Computed values

According to DD-PBE0 on HSE06 geometries, Mo on Zr's site in monoclinic ZrO2 (space group P21/c) (charge -1, spin 3/2, about C1 symmetry, nucleus: O with 2 Zr at 2.04 to 2.08 Å and 1 Mo at 2.06 Å, 2.06 Å from the atom with the most spin) (remark: the sign means little, as η is near 1) has a ¹⁷O nuclear quadrupole coupling e²Qq/h of -1.39 MHz.